gaseous ZrCl4(NH3)⁻, doublet, anion of: amminetetrachlorozirconium
functional: ωB97X-D3(BJ)
ZPE correction: 1.155 eV

gaseous NiHF⁺, doublet, rearranged, cation of: fluorohydridonickel
functional: ωB97X-D3(BJ)
ZPE correction: 0.294 eV

gaseous BCl(NH2)⁺, singlet, cation of: amidochloroboron
functional: ωB97X-D3(BJ)
ZPE correction: 0.829 eV
lowest harmonic vibrational frequency: 319 cm-1
highest vibrational frequency in the harmonic approximation: 3600 cm-1

gaseous B(CF3)3⁺, doublet, rearranged, cation of: tris(trifluoromethyl)borane
functional: ωB97X-D3(BJ)
remark: the ion is at best metastable
ZPE correction: 1.284 eV

gaseous BMe2Cl⁻, doublet, anion of: chlorodimethylborane
functional: ωB97X-D3(BJ)
remark: the ion is at best metastable
ZPE correction: 2.084 eV

gaseous FeF(CO)3⁺, quintet, cation of: tricarbonylfluoroiron
functional: ωB97X-D3(BJ)
ZPE correction: 0.646 eV
lowest harmonic vibrational frequency: 36 cm-1
highest vibrational frequency in the harmonic approximation: 2347 cm-1

gaseous W(C6H6)(CO)2, name: (benzene)dicarbonyltungsten
functional: ωB97X-D3(BJ)
ZPE correction: 3.251 eV

gaseous AlH2(OSiMe3), name: dihydrido(trimethylsiloxo)aluminium
functional: ωB97X-D3(BJ)
ZPE correction: 3.528 eV

gaseous TiF(OH)2⁻, singlet, anion of: fluorodihydroxotitanium
functional: ωB97X-D3(BJ)
ZPE correction: 0.681 eV
lowest harmonic vibrational frequency: 125 cm-1
highest vibrational frequency in the harmonic approximation: 3855 cm-1

gaseous GaEtCl⁺, singlet, cation of: chloro(ethyl)gallium
functional: ωB97X-D3(BJ)
ZPE correction: 1.828 eV

gaseous SnHMe⁺, doublet, rearranged, cation of: hydrido(methyl)tin
functional: ωB97X-D3(BJ)
ZPE correction: 1.239 eV
lowest harmonic vibrational frequency: 137 cm-1
highest vibrational frequency in the harmonic approximation: 3190 cm-1

gaseous PEt2⁺, singlet, cation of: diethylphosphorus
functional: ωB97X-D3(BJ)
ZPE correction: 3.595 eV

gaseous RuMe⁺, quintet, cation of: methylruthenium
functional: ωB97X-D3(BJ)
remark: a ground state's spin is unsure
ZPE correction: 0.928 eV
lowest harmonic vibrational frequency: 529 cm-1
highest vibrational frequency in the harmonic approximation: 3152 cm-1

gaseous WI3⁻, quintet, anion of: tungsten triiodide
functional: ωB97X-D3(BJ)
ZPE correction: 0.043 eV

gaseous Ti(SiMe3)Cl3, name: trichloro(trimethylsilyl)titanium
functional: ωB97X-D3(BJ)
ZPE correction: 3.172 eV

gaseous RhOI, name: iodooxorhodium
functional: ωB97X-D3(BJ)
ZPE correction: 0.084 eV

gaseous HfCpBr3⁻, doublet, anion of: tribromo(cyclopentadienyl)hafnium
functional: ωB97X-D3(BJ)
ZPE correction: 2.332 eV

gaseous NiHBr⁻, doublet, anion of: bromohydridonickel
functional: ωB97X-D3(BJ)
ZPE correction: 0.177 eV

gaseous WOS2⁻, doublet, anion of: oxodisulfidotungsten
functional: ωB97X-D3(BJ)
ZPE correction: 0.153 eV

gaseous AlH2Br⁻, doublet, anion of: bromodihydridoaluminium
functional: ωB97X-D3(BJ)
ZPE correction: 0.348 eV

gaseous W(OH)2, name: dihydroxotungsten
functional: ωB97X-D3(BJ)
remark: a ground state's spin is unsure
ZPE correction: 0.720 eV
lowest harmonic vibrational frequency: 74 cm-1
highest vibrational frequency in the harmonic approximation: 4011 cm-1

gaseous SnF2(OH)2⁻, doublet, anion of: difluorodihydroxotin
functional: ωB97X-D3(BJ)
ZPE correction: 0.809 eV
lowest harmonic vibrational frequency: 106 cm-1
highest vibrational frequency in the harmonic approximation: 3869 cm-1

gaseous W(CO)5(NH3), name: amminepentacarbonyltungsten
functional: ωB97X-D3(BJ)
ZPE correction: 2.183 eV

gaseous AuS, name: gold monosulfide
functional: ωB97X-D3(BJ)
ZPE correction: 0.024 eV
vibrational constant ω_e: 390 cm-1

gaseous ZrF2Cl⁺, singlet, cation of: chlorodifluorozirconium
functional: ωB97X-D3(BJ)
ZPE correction: 0.151 eV

gaseous Co(SiH3)(CO)⁺, doublet, cation of: carbonyl(silyl)cobalt
functional: ωB97X-D3(BJ)
ZPE correction: 0.879 eV
lowest harmonic vibrational frequency: 79 cm-1
highest vibrational frequency in the harmonic approximation: 2334 cm-1

gaseous Mo(acac), name: (acetylacetonato)molybdenum
functional: ωB97X-D3(BJ)
remark: a ground state's spin is unsure
ZPE correction: 3.068 eV

gaseous FeS2, name: iron disulfide
functional: ωB97X-D3(BJ)
remark: a ground state's spin is unsure
ZPE correction: 0.057 eV

gaseous BiF3, name: bismuth trifluoride
functional: ωB97X-D3(BJ)
ZPE correction: 0.145 eV

gaseous NbMe2, name: dimethylniobium
functional: ωB97X-D3(BJ)
ZPE correction: 1.824 eV

gaseous TaCl(OMe)⁺, triplet, cation of: chloro(methoxo)tantalum
functional: ωB97X-D3(BJ)
ZPE correction: 1.179 eV
lowest harmonic vibrational frequency: 47 cm-1
highest vibrational frequency in the harmonic approximation: 3209 cm-1

gaseous SiCl2(NHtBu)⁻, singlet, anion of: (tert-butylamido)dichlorosilicon
functional: ωB97X-D3(BJ)
ZPE correction: 3.855 eV